{"compound": "AgFe2GaTe4", "space_group": "I-42m", "method": "UppASD on a fit to orders in HSE06", "remark": "near the ordering temperature", "frequency of the highest-energy spin-wave excitations at 300 K [THz]": 8.1}